Computed values

| compound | symmetry | theory | ħω_p [eV] | Fermi-surface rms average of vF [×10⁵ m/s] | resistivity–mean free path product (ρλ) [×10⁻¹⁶ Ω m²] | smallest principal plasma frequency [eV] | maximum plasma energy ħω_p [eV] | product of resistivity and electron mean free path along the most favourable axis [×10⁻¹⁶ Ω m²] |
|---|---|---|---|---|---|---|---|---|
| scandium niobium telluride (Sc6NbTe2) | P-62m | r2SCAN | 1.86 | 1.85 | 28.8 | 1.68 | 2.17 | 20.9 |
| Nb5AlP2 | I4/mcm | r2SCAN | 3.94 | 4.54 | 15.3 | 3.79 | 4.24 | 13.3 |